Simulation summary

With r2SCAN+rVV10, we obtain for the etch step *In + *OH + HF(g) + HF(g) → *In-F + HF(g) + H2O(g) (HF turning OH into H2O, with a second HF as the proton's relay, with its F going to In) on a-InGaZnO4 surface, OH coverage 6.9 nm⁻² (1.16 nm² cell) (remark: one patch of a glass that a learned potential made; the saddle covers only a later part of the step; the surface is metastable, as it has a lower form) a Bader charge of the reacting In atom at the transition state of 2.00 e, a Bader charge of the reacting Zn atom at the transition state of 1.33 e and a Bader charge of the reacting O atom at the transition state of -1.26 e.
With r2SCAN+rVV10, we obtain for the reaction NH3(g) + CH3* → NH2* + CH4(g) (exchange with a surface group; the molecule's H atom bonds to the surface group's C atom, and the rest of the molecule stays on the surface) at a surface In atom on H-precovered InN(0001), reaction site excepted (H on three top atoms in four, a neighbouring In bears H, 1.30 nm² cell) a Bader charge of the reacting In atom at the transition state of 1.55 e, a Bader charge of the reacting C atom at the transition state of -0.41 e, a Bader charge of the reacting N atom at the transition state of -1.22 e and a Bader charge of the reacting H atom at the transition state of 0.35 e.
Calculations on the ligand transfer O* + Hacac → O-H* + acac*, which hands acac to a top In atom (originally bonded to 5 O) on bare bixbyite In2O3(111) (1.78 nm² cell) with r2SCAN+rVV10 yield a Bader charge of the reacting In atom at the transition state of 1.93 e and a Bader charge of the reacting H atom at the transition state of 0.65 e.
With r2SCAN+rVV10, we obtain for the reaction AsH2C(CH3)3(g) → AsHC(CH3)3* + H* (dissociative adsorption; AsHC(CH3)3 goes to the In atom and H to the P atom) at the two atoms of one dimer (bare In and bare P) on clean InP(001)-2×4 with mixed dimers (2.77 nm² cell) a Bader charge of the reacting In atom at the transition state of 0.44 e, a Bader charge of the reacting P atom at the transition state of -0.80 e, a Bader charge of the reacting As atom at the transition state of 0.33 e and a Bader charge of the reacting H atom at the transition state of 0.01 e.
With r2SCAN+rVV10, we obtain for the etch step HBr(g) → Br (on 1 In) + H (on 1 As) (HBr splitting its H-Br bond, starting over In and As) on clean InAs(110) (1.57 nm² cell) a Bader charge of the reacting In atom at the transition state of 0.86 e, a Bader charge of the reacting As atom at the transition state of -0.71 e, a Bader charge of the reacting Br atom at the transition state of -0.42 e and a Bader charge of the reacting H atom at the transition state of 0.15 e.
Calculations on the reaction InCp → In* + C5H5* (InCp = (cyclopentadienyl)indium) on clean TiN(100) (1.16 nm² cell) with r2SCAN+rVV10 yield a Bader charge of the reacting In atom at the transition state of 0.24 e.